First-principles data

Formula	Symmetry	Functional	Result
Mn4AuZnN2	No. 38	r2SCAN	Drude plasma energy ħΩ_p 2.86 eV; rms Fermi velocity ⟨v_F²⟩^(1/2) 4.05 ×10⁵ m/s; product of electrical resistivity ρ and carrier mean free path λ 26.7 ×10⁻¹⁶ Ω m²; minimum unscreened plasma frequency 1.35 eV; maximum plasma frequency 3.98 eV; product of resistivity and electron mean free path along the most favourable axis 13.9 ×10⁻¹⁶ Ω m²
ScRhAgAu	No. 47	r2SCAN	Drude plasma energy ħΩ_p 3.23 eV; rms Fermi velocity ⟨v_F²⟩^(1/2) 7.11 ×10⁵ m/s; product of electrical resistivity ρ and carrier mean free path λ 35.4 ×10⁻¹⁶ Ω m²; minimum unscreened plasma frequency 3.00 eV; maximum plasma frequency 3.40 eV; product of resistivity and electron mean free path along the most favourable axis 32.8 ×10⁻¹⁶ Ω m²
Hf4FeAl	No. 124	r2SCAN	Drude plasma energy ħΩ_p 2.51 eV; rms Fermi velocity ⟨v_F²⟩^(1/2) 2.64 ×10⁵ m/s; product of electrical resistivity ρ and carrier mean free path λ 23.0 ×10⁻¹⁶ Ω m²; minimum unscreened plasma frequency 2.10 eV; maximum plasma frequency 3.17 eV; product of resistivity and electron mean free path along the most favourable axis 16.2 ×10⁻¹⁶ Ω m²
ErRhGa	No. 62	r2SCAN	Drude plasma energy ħΩ_p 3.87 eV; rms Fermi velocity ⟨v_F²⟩^(1/2) 4.39 ×10⁵ m/s; product of electrical resistivity ρ and carrier mean free path λ 15.5 ×10⁻¹⁶ Ω m²; minimum unscreened plasma frequency 2.15 eV; maximum plasma frequency 5.08 eV; product of resistivity and electron mean free path along the most favourable axis 9.42 ×10⁻¹⁶ Ω m²
SrLaRu2Si2	No. 99	r2SCAN	Drude plasma energy ħΩ_p 2.67 eV; rms Fermi velocity ⟨v_F²⟩^(1/2) 3.18 ×10⁵ m/s; product of electrical resistivity ρ and carrier mean free path λ 23.5 ×10⁻¹⁶ Ω m²; minimum unscreened plasma frequency 2.56 eV; maximum plasma frequency 2.88 eV; product of resistivity and electron mean free path along the most favourable axis 19.7 ×10⁻¹⁶ Ω m²
Zr4BN2	No. 63	r2SCAN	Drude plasma energy ħΩ_p 2.80 eV; rms Fermi velocity ⟨v_F²⟩^(1/2) 3.85 ×10⁵ m/s; product of electrical resistivity ρ and carrier mean free path λ 26.3 ×10⁻¹⁶ Ω m²; minimum unscreened plasma frequency 2.47 eV; maximum plasma frequency 3.28 eV; product of resistivity and electron mean free path along the most favourable axis 20.2 ×10⁻¹⁶ Ω m²
Ir3InB	No. 221	r2SCAN	Drude plasma energy ħΩ_p 3.96 eV; rms Fermi velocity ⟨v_F²⟩^(1/2) 4.42 ×10⁵ m/s; product of electrical resistivity ρ and carrier mean free path λ 14.2 ×10⁻¹⁶ Ω m²
Ti2TcRu	No. 225	r2SCAN	Drude plasma energy ħΩ_p 6.27 eV; rms Fermi velocity ⟨v_F²⟩^(1/2) 5.80 ×10⁵ m/s; product of electrical resistivity ρ and carrier mean free path λ 8.33 ×10⁻¹⁶ Ω m²
Ti4InC	No. 63	r2SCAN	Drude plasma energy ħΩ_p 2.04 eV; rms Fermi velocity ⟨v_F²⟩^(1/2) 1.96 ×10⁵ m/s; product of electrical resistivity ρ and carrier mean free path λ 24.6 ×10⁻¹⁶ Ω m²; minimum unscreened plasma frequency 1.69 eV; maximum plasma frequency 2.46 eV; product of resistivity and electron mean free path along the most favourable axis 17.1 ×10⁻¹⁶ Ω m²
Y2AgGa3	P63/mmc	r2SCAN	Drude plasma energy ħΩ_p 2.07 eV; rms Fermi velocity ⟨v_F²⟩^(1/2) 2.73 ×10⁵ m/s; product of electrical resistivity ρ and carrier mean free path λ 38.1 ×10⁻¹⁶ Ω m²; minimum unscreened plasma frequency 1.86 eV; maximum plasma frequency 2.17 eV; product of resistivity and electron mean free path along the most favourable axis 35.3 ×10⁻¹⁶ Ω m²
Sr2Ag2Zn3	C2/m	r2SCAN	Drude plasma energy ħΩ_p 4.57 eV; rms Fermi velocity ⟨v_F²⟩^(1/2) 6.12 ×10⁵ m/s; product of electrical resistivity ρ and carrier mean free path λ 15.8 ×10⁻¹⁶ Ω m²; minimum unscreened plasma frequency 2.88 eV; maximum plasma frequency 5.33 eV; product of resistivity and electron mean free path along the most favourable axis 11.7 ×10⁻¹⁶ Ω m²
CaNiSn4	No. 63	r2SCAN	Drude plasma energy ħΩ_p 4.59 eV; rms Fermi velocity ⟨v_F²⟩^(1/2) 6.79 ×10⁵ m/s; product of electrical resistivity ρ and carrier mean free path λ 17.0 ×10⁻¹⁶ Ω m²; minimum unscreened plasma frequency 2.69 eV; maximum plasma frequency 5.59 eV; product of resistivity and electron mean free path along the most favourable axis 11.5 ×10⁻¹⁶ Ω m²
CdCrSnS4	Imma	r2SCAN	Drude plasma energy ħΩ_p 2.19 eV; rms Fermi velocity ⟨v_F²⟩^(1/2) 4.00 ×10⁵ m/s; product of electrical resistivity ρ and carrier mean free path λ 44.4 ×10⁻¹⁶ Ω m²; minimum unscreened plasma frequency 2.01 eV; maximum plasma frequency 2.42 eV; product of resistivity and electron mean free path along the most favourable axis 40.3 ×10⁻¹⁶ Ω m²
Cs2Rb3F6	No. 12	r2SCAN	Drude plasma energy ħΩ_p 0.54 eV; rms Fermi velocity ⟨v_F²⟩^(1/2) 0.51 ×10⁵ m/s; product of electrical resistivity ρ and carrier mean free path λ 99.7 ×10⁻¹⁶ Ω m²; minimum unscreened plasma frequency 0.18 eV; maximum plasma frequency 0.65 eV; product of resistivity and electron mean free path along the most favourable axis 70.3 ×10⁻¹⁶ Ω m²
CsNiPaSe3	P21/m	r2SCAN+rVV10	Drude plasma energy ħΩ_p 0.51 eV; rms Fermi velocity ⟨v_F²⟩^(1/2) 0.97 ×10⁵ m/s; product of electrical resistivity ρ and carrier mean free path λ 251 ×10⁻¹⁶ Ω m²; minimum unscreened plasma frequency 0.15 eV; maximum plasma frequency 0.83 eV; product of resistivity and electron mean free path along the most favourable axis 106 ×10⁻¹⁶ Ω m²
Sr5Cu2In	No. 140	r2SCAN	Drude plasma energy ħΩ_p 2.02 eV; rms Fermi velocity ⟨v_F²⟩^(1/2) 3.03 ×10⁵ m/s; product of electrical resistivity ρ and carrier mean free path λ 39.1 ×10⁻¹⁶ Ω m²; minimum unscreened plasma frequency 2.01 eV; maximum plasma frequency 2.04 eV; product of resistivity and electron mean free path along the most favourable axis 38.9 ×10⁻¹⁶ Ω m²
Sr6AgIn3	No. 11	r2SCAN	Drude plasma energy ħΩ_p 1.46 eV; rms Fermi velocity ⟨v_F²⟩^(1/2) 3.03 ×10⁵ m/s; product of electrical resistivity ρ and carrier mean free path λ 75.0 ×10⁻¹⁶ Ω m²; minimum unscreened plasma frequency 1.02 eV; maximum plasma frequency 1.95 eV; product of resistivity and electron mean free path along the most favourable axis 46.0 ×10⁻¹⁶ Ω m²
La2MnGe4	No. 38	r2SCAN	Drude plasma energy ħΩ_p 2.75 eV; rms Fermi velocity ⟨v_F²⟩^(1/2) 4.27 ×10⁵ m/s; product of electrical resistivity ρ and carrier mean free path λ 29.9 ×10⁻¹⁶ Ω m²; minimum unscreened plasma frequency 1.65 eV; maximum plasma frequency 3.26 eV; product of resistivity and electron mean free path along the most favourable axis 21.5 ×10⁻¹⁶ Ω m²
Sc8Ni2Pt	No. 12	r2SCAN	Drude plasma energy ħΩ_p 1.64 eV; rms Fermi velocity ⟨v_F²⟩^(1/2) 1.75 ×10⁵ m/s; product of electrical resistivity ρ and carrier mean free path λ 34.4 ×10⁻¹⁶ Ω m²; minimum unscreened plasma frequency 1.19 eV; maximum plasma frequency 1.98 eV; product of resistivity and electron mean free path along the most favourable axis 23.9 ×10⁻¹⁶ Ω m²
HfWSi	No. 62	r2SCAN	Drude plasma energy ħΩ_p 3.26 eV; rms Fermi velocity ⟨v_F²⟩^(1/2) 4.25 ×10⁵ m/s; product of electrical resistivity ρ and carrier mean free path λ 21.1 ×10⁻¹⁶ Ω m²; minimum unscreened plasma frequency 2.73 eV; maximum plasma frequency 3.69 eV; product of resistivity and electron mean free path along the most favourable axis 16.7 ×10⁻¹⁶ Ω m²
VRh8Pt2	No. 2	r2SCAN	Drude plasma energy ħΩ_p 4.30 eV; rms Fermi velocity ⟨v_F²⟩^(1/2) 2.81 ×10⁵ m/s; product of electrical resistivity ρ and carrier mean free path λ 8.25 ×10⁻¹⁶ Ω m²; minimum unscreened plasma frequency 4.07 eV; maximum plasma frequency 4.43 eV; product of resistivity and electron mean free path along the most favourable axis 7.81 ×10⁻¹⁶ Ω m²
V4MoCr3	No. 47	r2SCAN	Drude plasma energy ħΩ_p 5.44 eV; rms Fermi velocity ⟨v_F²⟩^(1/2) 3.84 ×10⁵ m/s; product of electrical resistivity ρ and carrier mean free path λ 7.30 ×10⁻¹⁶ Ω m²; minimum unscreened plasma frequency 4.29 eV; maximum plasma frequency 6.46 eV; product of resistivity and electron mean free path along the most favourable axis 5.15 ×10⁻¹⁶ Ω m²
Y3PN5	No. 140	r2SCAN	Drude plasma energy ħΩ_p 2.52 eV; rms Fermi velocity ⟨v_F²⟩^(1/2) 2.71 ×10⁵ m/s; product of electrical resistivity ρ and carrier mean free path λ 22.2 ×10⁻¹⁶ Ω m²; minimum unscreened plasma frequency 2.45 eV; maximum plasma frequency 2.66 eV; product of resistivity and electron mean free path along the most favourable axis 21.0 ×10⁻¹⁶ Ω m²
Sc4Ru3Ag	No. 123	r2SCAN	Drude plasma energy ħΩ_p 4.51 eV; rms Fermi velocity ⟨v_F²⟩^(1/2) 5.57 ×10⁵ m/s; product of electrical resistivity ρ and carrier mean free path λ 14.6 ×10⁻¹⁶ Ω m²; minimum unscreened plasma frequency 4.35 eV; maximum plasma frequency 4.81 eV; product of resistivity and electron mean free path along the most favourable axis 14.3 ×10⁻¹⁶ Ω m²
Mg8Sn2Bi	No. 12	r2SCAN	Drude plasma energy ħΩ_p 4.57 eV; rms Fermi velocity ⟨v_F²⟩^(1/2) 8.07 ×10⁵ m/s; product of electrical resistivity ρ and carrier mean free path λ 20.2 ×10⁻¹⁶ Ω m²; minimum unscreened plasma frequency 4.06 eV; maximum plasma frequency 4.99 eV; product of resistivity and electron mean free path along the most favourable axis 17.1 ×10⁻¹⁶ Ω m²
NiIr2Se5	No. 63	r2SCAN+rVV10	Drude plasma energy ħΩ_p 1.31 eV; rms Fermi velocity ⟨v_F²⟩^(1/2) 1.73 ×10⁵ m/s; product of electrical resistivity ρ and carrier mean free path λ 55.7 ×10⁻¹⁶ Ω m²; minimum unscreened plasma frequency 0.47 eV; maximum plasma frequency 1.87 eV; product of resistivity and electron mean free path along the most favourable axis 27.5 ×10⁻¹⁶ Ω m²
Mg4In3Sn2	No. 2	r2SCAN	Drude plasma energy ħΩ_p 6.76 eV; rms Fermi velocity ⟨v_F²⟩^(1/2) 10.3 ×10⁵ m/s; product of electrical resistivity ρ and carrier mean free path λ 11.8 ×10⁻¹⁶ Ω m²; minimum unscreened plasma frequency 5.98 eV; maximum plasma frequency 7.19 eV; product of resistivity and electron mean free path along the most favourable axis 10.6 ×10⁻¹⁶ Ω m²
YIr6Si4	No. 187	r2SCAN	Drude plasma energy ħΩ_p 2.73 eV; rms Fermi velocity ⟨v_F²⟩^(1/2) 3.79 ×10⁵ m/s; product of electrical resistivity ρ and carrier mean free path λ 28.5 ×10⁻¹⁶ Ω m²; minimum unscreened plasma frequency 2.45 eV; maximum plasma frequency 3.23 eV; product of resistivity and electron mean free path along the most favourable axis 22.8 ×10⁻¹⁶ Ω m²
Ca2ScRh7As3	No. 119	r2SCAN	Drude plasma energy ħΩ_p 3.25 eV; rms Fermi velocity ⟨v_F²⟩^(1/2) 3.02 ×10⁵ m/s; product of electrical resistivity ρ and carrier mean free path λ 15.9 ×10⁻¹⁶ Ω m²; minimum unscreened plasma frequency 2.56 eV; maximum plasma frequency 3.54 eV; product of resistivity and electron mean free path along the most favourable axis 13.7 ×10⁻¹⁶ Ω m²
V4W4Mo	No. 139	r2SCAN	Drude plasma energy ħΩ_p 5.96 eV; rms Fermi velocity ⟨v_F²⟩^(1/2) 5.05 ×10⁵ m/s; product of electrical resistivity ρ and carrier mean free path λ 7.86 ×10⁻¹⁶ Ω m²; minimum unscreened plasma frequency 5.63 eV; maximum plasma frequency 6.58 eV; product of resistivity and electron mean free path along the most favourable axis 6.48 ×10⁻¹⁶ Ω m²
SrSn2Sb	No. 123	r2SCAN+rVV10	Drude plasma energy ħΩ_p 6.73 eV; rms Fermi velocity ⟨v_F²⟩^(1/2) 9.78 ×10⁵ m/s; product of electrical resistivity ρ and carrier mean free path λ 11.5 ×10⁻¹⁶ Ω m²; minimum unscreened plasma frequency 5.91 eV; maximum plasma frequency 8.13 eV; product of resistivity and electron mean free path along the most favourable axis 8.20 ×10⁻¹⁶ Ω m²
Ta6CrRu5	Cmmm	r2SCAN	Drude plasma energy ħΩ_p 3.92 eV; rms Fermi velocity ⟨v_F²⟩^(1/2) 3.21 ×10⁵ m/s; product of electrical resistivity ρ and carrier mean free path λ 11.8 ×10⁻¹⁶ Ω m²; minimum unscreened plasma frequency 3.19 eV; maximum plasma frequency 4.49 eV; product of resistivity and electron mean free path along the most favourable axis 9.03 ×10⁻¹⁶ Ω m²